Calculated properties

Compound  Space group  Theory  Theoretical minimum direct energy gap [eV]
tetragonal BaSr₃Sn₄O₁₂  #123  HSE  3.704